Computed values

- TaWS4 (space group Pmma): r2SCAN+rVV10 formation energy -1.05 eV per atom
- sodium hydroxide (NaOH) (space group P4/nmm): r2SCAN+rVV10 formation energy -1.44 eV per atom; vs experiment: NaOH (α, Cmcm): formation enthalpy -426.6 kJ/mol (298 K)
- Sr3PbO4 (space group Pm-3m): r2SCAN formation energy -2.52 eV per atom
- Ba2VH6 (space group Fm-3m): r2SCAN formation energy -0.59 eV per atom
- Ti3B4 (space group Immm): PBE formation energy -0.94 eV per atom
- Tb2CuAuZn2 (space group Pmc21): PBE formation energy -0.51 eV per atom
- LiAlS2 (space group P41212): HSE06 formation energy -1.40 eV per atom
- Mn2Pd4ZnGa (space group Cmmm): PBE formation energy -0.42 eV per atom